Simulation summary

(100)-oriented orthorhombic AuSn2Sb2 surface (space group Aea2), 13.1 Å thick film
functional: GGA-PBEsol
surface energy σ: 0.27 J m⁻²

(100)-oriented orthorhombic ZrVSi2 surface (space group Pmn2_1), 3.7 Å thick film
functional: GGA-PBE
remark: doubtful: it includes the strain energy of another functional's geometry
surface energy σ: 1.81 J m⁻²

(010)-oriented orthorhombic Fe5Ni surface (space group Cmmm), 7.8 Å thick film
functional: GGA-PBE
remark: doubtful: it includes the strain energy of another functional's geometry
surface energy σ: 2.48 J m⁻²

(001)-oriented orthorhombic CoWP surface (space group Pnma), 13.4 Å thick film
functional: PET-OMat-S (machine-learned potential)
surface energy σ: 2.32 J m⁻²

(001)-oriented gold surface, 6.2 Å thick film
functional: EAM (force field)
surface energy σ: 0.62 J m⁻²
experimental value: Au (Fm-3m): mean surface energy = 1.37 J/m²

(100)-oriented orthorhombic Al5P2As3 surface (space group Imm2), 7.9 Å thick film
functional: GGA-PBEsol
surface energy σ: 0.87 J m⁻²

(0001)-oriented beta-germanium nitride surface (space group P6_3/m), 4.7 Å thick film
functional: PET-OMAD-S+D3(BJ) (machine-learned potential)
surface energy σ: 2.45 J m⁻²

(110)-oriented tetragonal Sc2AlN3 surface (space group I4/mmm), 11.0 Å thick film
functional: DFT-LDA
remark: doubtful: it includes the strain energy of another functional's geometry
surface energy σ: 1.36 J m⁻²

(11-20)-oriented trigonal CaZn2Sb2 surface (space group P-3m1), 4.4 Å thick film
functional: DFT-LDA
surface energy σ: 0.65 J m⁻²

(110)-oriented tetragonal Fe2CoNi2 surface (space group I4/mmm), 3.5 Å thick film
functional: MACE-MPA-0 (machine-learned potential)
surface energy σ: 2.15 J m⁻²

RuNi (space group R-3m), (11-20) surface, 7.9 Å film
functional: GGA-PBE
surface energy σ: 2.50 J m⁻²

CoFe (space group Cmme), (001) surface, 7.9 Å film
functional: GGA-PBEsol
surface energy σ: 2.87 J m⁻²

(001)-oriented tetragonal CoCu2 surface (space group I4/mmm), 11.0 Å thick film
functional: EAM (force field)
surface energy σ: 1.47 J m⁻²

(110)-oriented CsCl-type nickel monoaluminide surface, 6.1 Å thick film
functional: PET-OMat-S (machine-learned potential)
surface energy σ: 1.54 J m⁻²

CrB-type VB (space group Cmcm), (001) surface, 10.4 Å film
functional: DFT-LDA
remark: doubtful: it includes the strain energy of another functional's geometry
surface energy σ: 4.43 J m⁻²

(110)-oriented indium phosphide surface, 12.5 Å thick film
functional: PBE+D3(BJ)
surface energy σ: 0.83 J m⁻²
experimental value: surface energy = 0.86 J/m² ((110) face, fracture surface energy)